Formula  Space group  System  Method  Remark  Result
tetragonal ScHfAg₂ intermetallic  P4/mmm, No. 123  -  DFT (PBEsol)  -  V/N 19.1 A^3/atom
monoclinic ZrTiO₄ (zirconium titanium oxide)  P2/c, No. 13  (001)-oriented surface, 10.3 Å film  r2SCAN meta-GGA  -  E_vac − E_VBM 6.47 eV
monoclinic W₂MoS₃Se₃  Cm, No. 8  -  PBE+D3(BJ)  -  hole effective mass (harmonic mean over directions) 0.739 m_0
tetragonal AgFeAs (silver iron arsenide)  P4/nmm, No. 129  (001)-oriented surface, 18.0 Å film  DFT (PBEsol)  doubtful  calculated bandgap energy 0.00 eV
orthorhombic IrPtSi₂ (iridium platinum silicide)  Pmn2₁, No. 31  -  DFT (PBEsol)  -  V/N 14.5 A^3/atom
rhombohedral In₂CS(112̄0) surface  R3m, No. 160  7.7 Å film  rev-vdW-DF2  -  calculated bandgap energy 0.51 eV
monoclinic SnGe₂O₆(001) surface  C2/c, No. 15  10.6 Å film  DFT (PBEsol)  -  nearest-neighbor distance averaged over all atoms 1.823 angstrom; separation of the film's two opposite outermost atomic planes 9.751 angstrom; minimum interatomic distance 1.733 angstrom
Cd2NF  R-3m  -  DFT (PBEsol)  -  V/N 14.1 A^3/atom
orthorhombic Li₃BS₃  Pnma, No. 62  neutral Li vacancy (V_Li) (site 2 of 2), 28-atom cell, from the pure elements  PET-OMat-S (machine-learned potential)  -  E_form 2.83 eV
CsCl-type VFe(110) surface  -  6.1 Å film  DFT (PBE)  -  average DOS within approximately ±0.2 eV of the Fermi level 1.023 states/eV per atom
L10 PdNi(110) surface  -  5.6 Å film  DFT (PBEsol)  -  nearest-neighbor distance averaged over all atoms 2.538 angstrom; separation of the film's two opposite outermost atomic planes 3.817 angstrom; minimum interatomic distance 2.491 angstrom
Sb  -  film, in (101̄1) orientation,, about 11 Å thick, with In for the outermost Sb  DFT (PBE)  -  nearest-neighbor distance averaged over all atoms 2.863 angstrom; thickness between the outermost atoms 8.380 angstrom; substituent–host nearest-neighbor distance in the film 2.794 angstrom
trigonal VMoN₂ (vanadium molybdenum nitride)  P3̄m1, No. 164  O atom occupying a N lattice site (O_N), 1 in 18  r2SCAN meta-GGA  -  average DOS within approximately ±0.4 eV of the Fermi level 0.466 states/eV per atom
tetragonal TlSbO₂  P4mm, No. 99  Zn atom occupying a Tl lattice site (Zn_Tl), under -2.25% of biaxial strain in the (001) plane (on the ordered crystal's own axes), 25% Zn  rev-vdW-DF2  -  unit cell dimension a 3.715 angstrom; c-axis lattice parameter 5.239 angstrom; mean dopant–neighbour distance over the 4 closest atoms 2.080 angstrom; volume change per atom -2.910 %
WMoS2Se2  Cm  -  PBE+D3(BJ)  -  formation energy -0.80 eV per atom
cubic InGa₃Sb₄ (indium gallium antimonide)  P4̄3m, No. 215  neutral Ga antisite on the Sb site (Ga_Sb), 32-atom cell, from the pure elements  PET-OMAD-S (machine-learned potential)  -  E_form 1.17 eV